reaction [Mn(C2H4NO2)(H2O)4]⁺ + C2H4NO2⁻ ⇌ [Mn(C2H4NO2)2(H2O)2] + 2 H2O in aqueous solution, ligand, in any protonation state: glycinate | ωB97M-V/SMD//B3LYP-D4 with no outer waters (remark: this method missed its lab check; the method's mean absolute error on like measurements is 9.3 log units) | log K for binding at 25 °C: 8.8 | ΔG°_rxn(25 °C): -50.1 kJ mol⁻¹
reaction [Ti(H2O)6]³⁺ + C2O4²⁻ ⇌ [Ti(C2O4)(H2O)4]⁺ + 2 H2O in aqueous solution, ligand, in any protonation state: oxalate | ωB97M-V/C-PCM//B3LYP-D4 with no outer waters (remark: the same calculation in ωB97M-V/SMD missed its lab check) | log K for binding at 25 °C: 35.4
aqueous complex formation ([Sn(C2H3N3)(H2O)3]^2+ + C2H3N3 = [Sn(C2H3N3)2(H2O)3]^2+), ligand, in any protonation state: 1,2,4-triazole | ωB97M-V/SMD//B3LYP-D4 with no outer waters (remark: this method missed its lab check; the method's mean absolute error on like measurements is 9.3 log units) | log K for binding at 25 °C: -1.1 | ΔG°_rxn(25 °C): 6.4 kJ mol⁻¹
the aqueous equilibrium [Hg(C3H3O4)(OH)(H2O)2] + C3H2O4²⁻ ⇌ [Hg(C3H2O4)2(H2O)2]²⁻ + H2O, ligand, in any protonation state: malonate | r2SCAN-D4/SMD//B3LYP-D4 with 12 explicit outer waters (remark: the same calculation in ωB97M-V/SMD missed its lab check; the method's mean absolute error on like measurements is 2.9 log units) | log K for binding at 25 °C: 0.7
the aqueous equilibrium [Rh(H2O)6]³⁺ + C5H7O2⁻ ⇌ [Rh(C5H7O2)(H2O)4]²⁺ + 2 H2O, ligand, in any protonation state: acetylacetonate | ωB97M-V/SMD//B3LYP-D4 with 12 explicit outer waters (remark: this method missed its lab check; the method's mean absolute error on like measurements is 2.5 log units) | log K for binding at 25 °C: 17.2 | ΔG°_rxn(25 °C): -98.5 kJ mol⁻¹
Au(C2H3N3)(H2O)+ + C2H3N3 = Au(C2H3N3)2+ + H2O (aqueous), ligand, in any protonation state: 1,2,4-triazole | LC-ωPBE-D3(BJ)/SMD//B3LYP-D4 with no outer waters (remark: the same calculation in ωB97M-V/SMD missed its lab check; the method's mean absolute error on like measurements is 10.4 log units) | log K for binding at 25 °C: 9.4
aqueous-phase ligand exchange [Cu(H2O)6]²⁺ + C8H4O4²⁻ → [Cu(C8H4O4)(H2O)5] + H2O, ligand, in any protonation state: phthalate | ωB97M-V/C-PCM//B3LYP-D4 with no outer waters (remark: the same calculation in ωB97M-V/SMD missed its lab check) | log K for binding at 25 °C: 22.1
ligand-exchange equilibrium [Pb(C2H7NO)(H2O)4]²⁺ + C2H7NO ⇌ [Pb(C2H7NO)2(H2O)]²⁺ + 3 H2O in water, ligand, in any protonation state: ethanolamine | ωB97M-V/SMD//B3LYP-D4 with no outer waters (remark: this method missed its lab check; the method's mean absolute error on like measurements is 9.3 log units) | log K for binding at 25 °C: 5.1 | ΔG°_rxn(25 °C): -29.4 kJ mol⁻¹
the aqueous equilibrium [Y(C3H2O4)(H2O)5]⁺ + C3H2O4²⁻ ⇌ [Y(C3H2O4)2(H2O)5]⁻, ligand, in any protonation state: malonate | PBE0-D3(BJ)/SMD//B3LYP-D4 with no outer waters (remark: the same calculation in ωB97M-V/SMD missed its lab check; the method's mean absolute error on like measurements is 10.0 log units) | log K for binding at 25 °C: 8.6
reaction [Ru(H2O)6]²⁺ + C10H12N2O8⁴⁻ = [Ru(C10H12N2O8)(H2O)]²⁻ + 5 H2O in water, ligand, in any protonation state: ethylenediaminetetraacetate | r2SCAN-D4/SMD//B3LYP-D4 with 12 explicit outer waters (remark: the same calculation in ωB97M-V/SMD missed its lab check; the method's mean absolute error on like measurements is 2.9 log units; a structure keeps a stray imaginary mode) | log K for binding at 25 °C: 46.8
the aqueous equilibrium [Fe(CH2N5)(H2O)5]⁺ + CH2N5⁻ ⇌ [Fe(CH2N5)2(H2O)4] + H2O, ligand, in any protonation state: 5-aminotetrazolate | r2SCAN-D4/SMD//B3LYP-D4 with no outer waters (remark: the same calculation in ωB97M-V/SMD missed its lab check; the method's mean absolute error on like measurements is 10.1 log units) | log K for binding at 25 °C: 4.6
the aqueous equilibrium [Cu(H2O)6]²⁺ + C10H8N2 ⇌ [Cu(C10H8N2)(H2O)4]²⁺ + 2 H2O, ligand, in any protonation state: 2,2′-bipyridine | ωB97M-V/SMD//B3LYP-D4 with no outer waters (remark: this method missed its lab check; the method's mean absolute error on like measurements is 9.3 log units) | log K for binding at 25 °C: 15.4 | ΔG°_rxn(25 °C): -87.9 kJ mol⁻¹
ligand exchange reaction [NiBr(H2O)5]⁺ + Br⁻ → [NiBr2(H2O)4] + H2O in water | r2SCAN-D4/SMD//B3LYP-D4 with 12 explicit outer waters (remark: the same calculation in ωB97M-V/SMD missed its lab check; the method's mean absolute error on like measurements is 2.9 log units) | log K for binding at 25 °C: -2.8
the aqueous equilibrium [Sc(H3SiO4)(H2O)5]²⁺ + H3SiO4⁻ ⇌ [Sc(H3SiO4)2(H2O)4]⁺ + H2O, ligand, in any protonation state: silicate | ωB97M-V/SMD//B3LYP-D4 with 12 explicit outer waters (remark: this method missed its lab check; the method's mean absolute error on like measurements is 2.5 log units) | log K for binding at 25 °C: 7.7 | ΔG°_rxn(25 °C): -43.7 kJ mol⁻¹
reaction of [Ce(H2O)8]³⁺ with CH4N2O in water to yield [Ce(CH4N2O)(H2O)7]³⁺ and H2O, ligand, in any protonation state: urea | PBE0-D3(BJ)/SMD//B3LYP-D4 with 12 explicit outer waters (remark: the same calculation in ωB97M-V/SMD missed its lab check; the method's mean absolute error on like measurements is 3.3 log units) | log K for binding at 25 °C: 2.0
reaction [Pd(H2O)4]²⁺ + C10H12N2O8⁴⁻ = [Pd(C10H12N2O8)]²⁻ + 4 H2O in water, ligand, in any protonation state: ethylenediaminetetraacetate | LC-ωPBE-D3(BJ)/SMD//B3LYP-D4 with no outer waters (remark: the same calculation in ωB97M-V/SMD missed its lab check; the method's mean absolute error on like measurements is 10.4 log units) | log K for binding at 25 °C: 57.5